DFT results

When ZrCoNi₂P in I4/mmm, no. 139 is calculated with r2SCAN+rVV10, the formation energy is -0.62 eV per atom.
When GdNbSiN₄ in Cc, no. 9 is calculated with DFT-r2SCAN, the formation energy is -1.30 eV per atom.
When Cu2AgP2 in P21/c is calculated with r2SCAN+rVV10, the formation energy is 0.01 eV per atom.
We ran r2SCAN+rVV10 on VNi₃P₃ in C2/m, no. 12 and found that its formation energy is -0.53 eV per atom.